Simulation summary

According to r2SCAN+rVV10, the Ti-Ru-Al-Sn compound Ti3RuAl3Sn2 (#189) (remark: doubtful: it includes the strain energy of another functional's geometry) has a ΔE_f of -0.4 eV/atom.
According to LDA, the Co-Cu-Al compound CoCuAl (#107) (remark: doubtful: it includes the strain energy of another functional's geometry) has a ΔE_f of -0.3 eV/atom.
At the PET-OMAD-S (machine-learned potential) level, CdHg4S5 (I-4) shows a ΔE_f of -0.3 eV/atom.
According to LDA, Sr2SI2 (#164) has a ΔE_f of -2.1 eV/atom.
At the r2SCAN level, the Ca-Al-Ag compound CaAlAg4 (#216) shows a ΔE_f of -0.1 eV/atom.
At the LDA level, Mo2O2BrCl7 (P1) (remark: doubtful: it includes the strain energy of another functional's geometry) shows a ΔE_f of -1.3 eV/atom.
At the HSE06 level, CuBi2CrO6 (C2/m) shows a ΔE_f of -1.2 eV/atom.
According to SevenNet-l3i5 (machine-learned potential), Ag2KPS4 (#121) has a ΔE_f of -0.5 eV/atom.
At the HSE06 level, SnPbSSe (#10) shows a ΔE_f of -0.5 eV/atom.
At the PBEsol level, CdCu2SiSe3Te (#8) shows a ΔE_f of -0.3 eV/atom.
At the HSE06 level, zirconium molybdenum nitride (ZrMo2N3) (#187) shows a ΔE_f of -0.6 eV/atom.
At the r2SCAN level, SnGe2SiO8 (#71) shows a ΔE_f of -2.1 eV/atom.
At the HSE06 level, calcium gallium phosphide (CaGaP) (#129) shows a ΔE_f of -0.8 eV/atom.
At the r2SCAN level, Hf2Zr3Rh (R-3m) shows a ΔE_f of -0.2 eV/atom.
At the HSE06 level, TaAu5 (P-62m) shows a ΔE_f of 0.0 eV/atom.
At the LDA level, the Sr-Sc-Al compound SrScAl2 (#38) shows a ΔE_f of -0.2 eV/atom.